Computed values

HgCdSe2 [R3m] | GW (G0W0@HSE06) | calculated smallest direct gap 0.75 eV | quasiparticle residue at the top of the valence band 0.74 | Z_CBM 0.77
C5H9Cl5MoNO2 [P2_1] | r2SCAN+rVV10 | net magnetization 0.039 T
Ba2PaPuO6 [P2_1/c] | DFT-r2SCAN | effective mass of electrons at an angle of 7° to the crystallographic a axis 35 mₑ
Gd3ONTe2 [Pnma] | r2SCAN shifted to the HSE06 gap | static refractive index n(0) 2.72 | ion-clamped dielectric constant 7.40 | refractive index at 589 nm 3.11 | birefringence in the long-wavelength limit 0.106 | birefringence at 589 nm 0.452 | E_onset (direct absorption, α = 1/μm) 1.69 eV
ScAu2Sn [Cmcm] | DFT-r2SCAN | free-carrier plasma energy without interband screening 4.29 eV | smallest eigenvalue of the unscreened plasma frequency tensor 3.23 eV | energy of the lowest plasmon mode 11.10 eV | plasmonic quality factor −ε1/ε2 at 633 nm 0.20 | opaque-surface solar absorptance α_sol 38 % | T_vis of a 10 nm film 19 %
AsS5Cl [P1] | r2SCAN+rVV10 | average QTAIM charge of As 0.98 e | average QTAIM charge of S -0.10 e | average QTAIM charge of Cl -0.48 e
Bi3Ir3O11 [Pn-3], Mössbauer signal from 193Ir nuclei | DFT-r2SCAN | Ir isomer shift δ (vs. Ir metal) -0.78 mm/s
TmCr4Al8 [I4/mmm] | DFT-r2SCAN | maximum ρλ over the transport axes 62.6 ×10⁻¹⁶ Ω m²
Ti4IrCu [P4/mmm] | DFT-r2SCAN | modulus of rigidity 76.9 GPa | elastic modulus (E) 198 GPa | transverse contraction ratio 0.29 | crystallographic density Dx 8.07 g/cc | B 157 GPa | elastic anisotropy index Aᵁ 0.59
La2CuPN [P2_1/m] | DFT-r2SCAN | elastic stiffness constant C44 55.5 GPa | elastic stiffness constant C55 42.2 GPa | elastic stiffness constant C66 53.0 GPa | elastic stiffness constant C15 6.3 GPa | elastic stiffness constant C25 -2.7 GPa | elastic stiffness constant C35 6.1 GPa
VWO4 [I4_1md] | r2SCAN+U | CBM effective mass 2.00 mₑ
CsZnMnCl5 [C2/c] | r2SCAN+U+rVV10 | Zn NQCC (absolute value) 3.05 MHz | highest-frequency Zn NQR line 0.876 MHz | electric field gradient Vzz at Mn -5.16 ×10²¹ V/m² | (Vxx − Vyy)/Vzz at the Mn site 0.91 | Mn NQCC (absolute value) 41.2 MHz | highest-frequency Mn NQR line 11.0 MHz